DFT results

compound	space group	system	functional	remark	result
InSb3S6	P2_1/m, No. 11	2D sheet, layer number N = 1	rVV10	-	mean NN distance 2.534 Å; distance between the outermost atomic planes 10.02 Å; unit-cell edge length a 3.841 Å; b-axis lattice constant 12.43 Å
PdAu6	P4/mmm	neutral Pd interstitial, 28-atom cell, Au-rich	TM	doubtful: it includes the strain energy of another functional's geometry	formation enthalpy -1.66 eV
Cr2ZrS4	C2/m	-	PBEsol	-	frequency of the lowest Γ-point optical mode (negative values denote imaginary frequencies) 138.9 cm⁻¹
SrRuAlO6	P312	neutral Sr interstitial, 27-atom cell	Hartree-Fock	-	total spin moment m_s of the cell 5 μB; maximum site-projected spin moment 2.275 μB
matlockite-type CaFCl	-	Se(Cl), +1.2% (001) epitaxial strain, dopant fraction 1/8	PBEsol	-	total spin moment m_s of the cell 1 μB
Nb2WAlC2	P6_3mc, No. 186	V(C)^× (next to 3 Nb and 3 W), 48 atoms per supercell, pure elements as reference	r2SCAN	-	formation enthalpy 0.51 eV
ordered Mg0.25Cd0.25Hg0.5S	I-42m, No. 121	-	PBEsol	doubtful	mean high-frequency relative permittivity 7.461; polarization-averaged long-wavelength refractive index 2.732
CoNi2Zn	I4/mmm, No. 139	-	r2SCAN	-	unit-cell edge length a 3.605 Å; c-axis length 6.901 Å
Ba8RhAu4	R-3m	-	SOGGA	-	density of states N(E) averaged over approximately E_F ± 0.4 eV 0.730 states/eV per atom
Al2GeS	I-42d, No. 122	(110)-oriented surface, 9.9 Å thick layer	EV93	-	ionization potential (IP) 4.71 eV
Al3N2As	I-4m2, No. 119	Se(As), -0.75% biaxial strain in the (001) plane (indexed on the ordered cell), 20% Se doping	r2SCAN	-	density of states N(E) averaged over approximately E_F ± 0.4 eV 0.095 states/eV per atom
Mg5Zn	P4/mmm, No. 123	O(i)^×, zinc-rich, 54 atoms/cell	LDA	doubtful: it includes the strain energy of another functional's geometry	formation enthalpy -4.16 eV
Cs5AuO2Te	P4/mmm	-	PBEsol	-	theoretical E_g 1.19 eV
Cs2NbOCl5	I4mm	Se substituting for Cl (site 1 of 2), 1 in 20	PBEsol	-	ΔE_sub 3.15 eV
VSb3Se8	R-3m	sheet, 2 layers	HSE06+D3(BJ)	-	maximum site-projected spin moment 2.070 μB
HfAuIn	I4/mmm, No. 139	(110)-oriented surface, 4.8 Å thick layer	r2SCAN+SOC	-	electron work function 4.27 eV